[DFT-PBEsol] Ag2BaS3SeV [P1]: net spin moment = 0.13 μ_B/atom
[DFT-PBEsol] Fe8Co4SiGe3 [P-43m]: net spin moment = 1.24 μ_B/atom